Computed values

With AM05, we obtain for Cd substituting for Al (site 1 of 2) in Al2TaNbO8 (space group Cm) (1 in 6) (remark: doubtful: it includes the strain energy of another functional's geometry) a substitutional energy of 7.56 eV.